Calculated properties

formula & space group & system & functional & remark & result \\
\hline
wurtzite magnesium selenide & - & under biaxial strain of +1% in the (0001) plane & PBEsol+D3(BJ) & without LO-TO splitting & highest phonon wavenumber at q = 0 (without LO–TO splitting) 293 cm-1 \\
ordered Ga2Se0.5S1.5Te & Cm, monoclinic & - & r2SCAN & - & formation energy from the elements -0.69 eV per atom \\
YTaB4 & P6/mmm, hexagonal & - & optB88-vdW & doubtful: it includes the strain energy of another functional's geometry & formation energy from the elements -0.77 eV per atom \\
ordered CuGa0.5Al0.5Se0.5S1.5 & P1, triclinic & - & PET-OMat-S (machine-learned potential) & - & Hill shear modulus 33.43 GPa; polycrystalline Young's modulus (Hill) 87.15 GPa; maximum phonon frequency at Γ (simulation cell) 413.8 cm-1; enthalpy of mixing ΔH_mix from the I-4 end members Cu2GaAlSe4 and Cu2GaAlS4 4.738 meV/atom; Voigt-Reuss-Hill Poisson ratio ν_VRH 0.303; longitudinal acoustic velocity (polycrystalline average) 5.310 km s⁻¹ \\
Hf2Mn3Ir & R-3m, rhombohedral & - & SevenNet-0 (machine-learned potential) & not the ground state; doubtful: it relaxed to a cell whose proportions differ from the given one's by over 8% & Hill shear modulus 40.04 GPa; polycrystalline Young's modulus (Hill) 111.6 GPa; elastic stiffness c11 238.6 GPa; elastic stiffness c12 141.0 GPa; elastic stiffness c13 141.0 GPa; elastic stiffness c33 242.2 GPa \\
Li2Cd2BrCl5 & P1 & - & r2SCAN & - & CBM effective mass 0.43 m_0 \\
Ta2WO8 & Cm & on the lattice of V2WO8 & HSE06 & - & computed minimum direct band gap 3.542 eV \\
K2NaAgO2 & P-4m2, tetragonal & - & PBEsol & - & maximum phonon frequency at Γ (simulation cell) 316.4 cm-1; enthalpy of mixing ΔH_mix from the P4/nmm end members KNaO and KAgO 3.756 meV/atom \\